- clean In2O3(111), bixbyite (D5_3) structure, ligand transfer O* + MoF6 → O-MoF5* + F*, which hands F to a top In atom (originally bonded to 5 O), simulation cell with a 1.78 nm² cross-section parallel to the surface: r2SCAN+rVV10 (remark: the ligand ends on another atom) F-In distance in the product between the atoms that were meant to bond 3.92 Å, new Mo–O bond length in the product 1.77 Å